First-principles data

Calculations on In3AlN4 (R3m) (biaxially strained by -3% in the (10-10) plane) with SevenNet-0 (machine-learned potential) yield an E_strain of 20.49 meV/atom and a direction-averaged in-plane stress σ_ip (positive for tension) of -7.567 GPa. Calculations on Mg3FeRh8O16 (Cm) with PBE+U yield a volume of 11.5 Å^3/atom. Calculations on GaIn3O6 (Cm) (biaxially strained by +0.8% in the (001) plane) with DFT (PBE) yield a distance from indium to the furthest atom in its first coordination sphere of 2.486 angstrom and an ε_zz (z normal to the (001) plane) of -0.307 %. With DFT (PBEsol), we obtain for iron digermanide (FeGe2) (Fmmm) (at p = 5 GPa) a volume of 13.4 Å^3/atom. Calculations on Si5O6 (P21/c) with rev-vdW-DF2 yield a computed band gap of 0.00 eV. With DFT (PBEsol), we obtain for PtNiGe2 (Pmn21) a unit cell dimension a of 3.598 angstrom, a unit cell dimension b of 5.510 angstrom, a lattice constant c of 5.960 angstrom, a density of 11.22 g/cm³, a mean nearest-neighbour (NN) spacing of 2.418 angstrom and a shortest Pt nearest-neighbour distance of 2.409 angstrom. Calculations on Ge2BiSbS5 (Cm) with r2SCAN meta-GGA yield a volume of 24.9 Å^3/atom. Calculations on zinc-blende silver iodide ((001) in-plane biaxial strain of +3%, no out-of-plane cell relaxation) with GFN1-xTB (tight binding) yield an E_strain of 16.53 meV/atom and a direction-averaged in-plane stress σ_ip (positive for tension) of 2.291 GPa.